DFT results

Formula, Space group, Case, Method, Remark, Result
Ga2O3 in the amorphous phase, -, "O atom (bonded to 3 Ga; 3.76 Å from the defect) at interstitial H (charge -1; as H on metal; nearest metals Ga at 1.5 Å, Ga at 1.9 Å, Ga at 2.9 Å, Ga at 3.2 Å and Ga at 3.3 Å)", LAK on r²SCAN geometries, such values missed their lab check; a learned potential made the glass; usually not the lowest form at this charge, quadrupole coupling C_Q of ¹⁷O 5.97 MHz
sphalerite zinc selenide, -, "Sn-on-Zn substitution, charge +2, no free-carrier scattering, 1e20 defects/cm³, 300 K, relaxation-time approximation", HSE06 (partly with r²SCAN force constants) + T-matrix and Boltzmann transport, the same calculation in r2SCAN missed its lab check on dopants that give free carriers; the defect's scattering is probably a little low; the change in the bonds probably reaches beyond the atoms calculated, phonon frequency (below which 50% of the heat is carried) 1.3 THz; phonon mean free path (below which 50% of the heat is carried) 120 nm
the gas-phase dissociative ionization e⁻ + HfMeF2 → HfMeF + F⁺ + 2 e⁻, -, -, CCSD(T)//ωB97X-D3(BJ), not checked against measurements; the spin-orbit correction may lower a closed shell slightly too much, thermochemical threshold energy at 0 K 24.01 eV
WSi2 (tungsten disilicide), I4/mmm, "C11b structure, in compression along [110], other stresses relaxed", r2SCAN meta-GGA, -, strain energy (at 12% compressive strain) 369.8 meV/atom; strain energy (at 14% compressive strain) 516.8 meV/atom
bare TiSi2 (C54) (001), -, "reaction Ru(cymene)(chd) → Ru(chd)* + cymene* (Ru(cymene)(chd) = (1,3-cyclohexadiene)(p-cymene)ruthenium), 1.57 nm² cell, gas at 10 Pa", transition-state theory on rev-vdW-DF2//r²SCAN+rVV10, "this method missed its lab check on sticking probabilities; a by-product's leaving isn't counted; a higher saddle may lie on the way; a lower path may exist; its electronic state is in doubt; other bonds change too; the adsorbed molecule has a nearly broken bond; the product can fall back, so it assumes a further step that takes 1 s; the saddle covers only part of the step; the saddle may be that of another motion; the slab has a lower form; with estimated vibrations", "log10 of the net rate per site in s⁻¹, ignoring competing reactions (150 °C) 3.8; log10 of the net rate per site in s⁻¹, ignoring competing reactions (250 °C) 3.9; log10 of the net rate per site in s⁻¹, ignoring competing reactions (350 °C) 3.4; log10 of the net rate per site in s⁻¹, ignoring competing reactions (450 °C) 3.0"
diamond cubic silicon, -, "complex formed by a substitutional Pt impurity and C in an interstitial position, charge +1, spin 1/2, about Cs symmetry, nucleus: Pt with 5 Si at 2.40 to 2.68 Å, part of the defect, 3.6 Å from the atom with the most spin", r²SCAN on HSE06 geometries, -, net spin on the atom (in its Voronoi cell) 0.005 electrons
"amorphous Si2N2O substrate exposing 1.7 NH2, 3.4 OH and 3.4 NH sites per square nanometer", -, "reaction aniline → NHPh* + H* (by N-H scission, opening one of the surface's Si-N bonds), 1.18 nm² cell", HSE06-D3(BJ)//r²SCAN+rVV10, r2SCAN+rVV10 missed its lab check on barriers; its edge-sharing tetrahedra may be unusually reactive; one patch of a glass that a learned potential made; the slab has a lower form, activation barrier (from the adsorbed state) 1.76 eV; transition-state energy (relative to the separated reactants) 0.85 eV
elementary step CH3Cl* + * → CH3* + Cl* on Al3Ta(110) with Al termination, -, -, RPBE//rev-vdW-DF2, -, activation barrier from the adsorbed reactant 0.75 eV; energy of the transition state relative to the gas-phase reactant 0.77 eV
cleavage of the SOF2–F bond in gas-phase SOF3, -, -, r²SCAN-D4//ωB97X-D3(BJ), not checked against measurements, bond dissociation energy at 0 K 1.32 eV
bare W(110), -, "ethanethiol adsorbed, 1.13 nm² cell", transition-state theory on optB88-vdW//r²SCAN+rVV10, not checked against measurements, Arrhenius activation energy of molecular desorption (250 °C) 1.58 eV; log10 of the rate constant of molecular desorption in s⁻¹ (150 °C) -1.3; log10 of the rate constant of molecular desorption in s⁻¹ (250 °C) 2.3; log10 of the rate constant of molecular desorption in s⁻¹ (350 °C) 4.7; log10 of the rate constant of molecular desorption in s⁻¹ (450 °C) 6.4
gas-phase reaction WOCl4(AsH3) → WOCl4 + AsH3, -, -, PBE0-D3(BJ), -, W-As distance to the leaving ligand in the reactant 3.007 Å; total Wiberg-Mayer bond order to the leaving ligand 0.23; relaxed force constant of the bond that breaks 30 N/m; Bader charge on the leaving ligand in the reactant 0.11 e; electronic dissociation energy to unrelaxed fragments 56 kJ/mol
gaseous SnCl3(OEt), -, name: trichloro(ethoxo)tin, ωB97M-V without VV10//ωB97X-D3(BJ), not checked against measurements, mean static electronic polarizability 15.8 Å³